* Ca2TiN2 in No. 164: r2SCAN+rVV10 rigidity modulus 30 GPa, Young's modulus (Y) 81 GPa